DFT results

[r2SCAN meta-GGA] InN (P63mc), wurtzite structure, in shear on (0001) along [2-1-10], other stresses relaxed: interatomic distance of the most elongated In-N neighbor pair at 17.5% applied shear strain = 2.189 Å, interatomic distance of the most elongated In-N neighbor pair at 21% applied shear strain = 2.197 Å, interatomic distance of the most elongated In-N neighbor pair at 24.5% applied shear strain = 2.205 Å, interatomic distance of the most elongated In-N neighbor pair at 28% applied shear strain = 2.213 Å, interatomic distance of the most elongated In-N neighbor pair at 29.8% applied shear strain = 2.217 Å, interatomic distance of the most elongated In-N neighbor pair at 31.5% applied shear strain = 2.221 Å